DFT results

Within GGA-PBEsol, vacancies created by randomly removing Mo atoms in MoSi2 (No. 139) (5.8 per 100 lattice sites, or 17% of the Mo sites) is found to have a shortest Mo–Mo distance of 3.10 angstrom, a smallest separation between any molybdenum atom and its nearest silicon neighbour of 2.48 angstrom and a shortest Si–Si distance of 2.33 angstrom. Molybdenum atoms randomly occupying aluminum lattice sites in Al5Mo (No. 167) (6.2 per 100 lattice sites, or 8% of the Al sites) was studied in GGA-PBEsol, where its shortest Mo–Mo distance equals 2.56 angstrom, its smallest separation between any molybdenum atom and its nearest aluminum neighbour equals 2.58 angstrom and its shortest Al–Al distance equals 2.59 angstrom.